[r²SCAN+rVV10] Sc2 Si1 Te5 [P1̄, #2]: density = 5.15 g/cm³, energy above competing phases = 24 meV/atom, cohesive energy = 4.15 eV/atom
[HSE06 fit to orders] Ba2Mn2O5 [C2], transition: Néel: mean-field Néel temperature by the fit to orders in HSE06 = 382 K, Curie-Weiss temperature by the fit to orders in HSE06 = -207 K, magnon bandwidth by the fit to orders in HSE06 = 62 meV, magnon speed by the fit to orders in HSE06 = 11.2 km/s
[HSE06 with spin-orbit coupling] In1 Li1 S2 [Pnnm, #58]: calculated band gap = 2.02 eV [lab value: In1 Li1 S2 (Pna21): band gap 3.57 eV (298 K)]
[r2SCAN] In5 Nb1 [Cmcm, #63], non-spin-polarized: density = 7.46 g/cm³, cohesive energy = 3.11 eV/atom, states at Fermi level = 0.373 per eV per atom
[r²SCAN+rVV10] Ca1 Cr1 Sb1 [P6̄2m, #189]: bulk modulus = 57 GPa
[r2SCAN] Al1 Mn1 Si1 [P4/nmm, #129]: volume = 13.9 Å³ per atom
[r²SCAN+U] Cu2 Lu2 O5 [Pna2₁, #33]: shear modulus = 60 GPa, Young's modulus = 158 GPa
[r2SCAN] Fe10 Mg1 O24 V6 [C2/m, #12]: largest atomic moment = 3.60 μB, magnetisation = 0.00 T, size of the spin polarisation at Fermi level = 71 %, lead of parallel spins over the best other order = -214 meV per magnetic atom
[r2SCAN] Nd1 O6 Sc2 Y1 [R3, #146] (remark: 4f moments left out): net moment = 0.00 μB per atom
[r2SCAN] Ag1 Al1 O3 [Pmma, #51]: volume = 12.5 Å³ per atom
[r2SCAN] Ga1 Mn3 N1 [Cmcm, #63]: lead of parallel spins with both orders on one structure = -120.4 meV per magnetic atom, change of the lead of parallel spins for each 1% more volume = -6.37 meV per magnetic atom, size of the moments with parallel spins over that in the opposed order = 0.95
[r2SCAN] Ag1 Ge4 Mn5 [Cm, #8]: volume = 15.5 Å³ per atom